Formula  Space group  Theory  Result
NiPd4Au  Pmmm  r2SCAN meta-GGA  average Bader volume of Ni 11.4 Å^3; average Bader volume of Pd 15.2 Å^3; average Bader volume of Au 17.1 Å^3
AlSr₂  C2/m, No. 12  r2SCAN meta-GGA  average Bader volume of Sr 35.7 Å^3; average Bader volume of Al 54.7 Å^3
PuTl₂Li₂Se₄  C2/m, No. 12  r2SCAN+rVV10  average Bader volume of Li 3.6 Å^3; average Bader volume of Tl 30.9 Å^3; average Bader volume of Pu 20.0 Å^3; average Bader volume of Se 34.9 Å^3
Li4UTi3S8  R-3m  r2SCAN meta-GGA  average Bader volume of Li 3.7 Å^3; average Bader volume of U 18.3 Å^3; average Bader volume of Ti 10.2 Å^3; average Bader volume of S 27.0 Å^3
BiCeLi₂Se₄  P2/m, No. 10  r2SCAN meta-GGA  average Bader volume of Li 4.2 Å^3; average Bader volume of Ce 21.0 Å^3; average Bader volume of Bi 23.3 Å^3; average Bader volume of Se 36.6 Å^3
CdNi₄Pu  F4̄3m, No. 216  r2SCAN meta-GGA  average Bader volume of Pu 18.2 Å^3; average Bader volume of Ni 12.8 Å^3; average Bader volume of Cd 16.3 Å^3
LaCa₄Sr₂  P3m1, No. 156  r2SCAN meta-GGA  average Bader volume of Sr 39.9 Å^3; average Bader volume of La 65.7 Å^3
Ni₂Mn₃Y  Amm2, No. 38  r2SCAN meta-GGA  average Bader volume of Y 15.5 Å^3; average Bader volume of Mn 15.3 Å^3; average Bader volume of Ni 16.3 Å^3